Simulation summary

With r²SCAN, we obtain for Cu3SnS5 (R3m) a volume of 18.8 Å³/atom.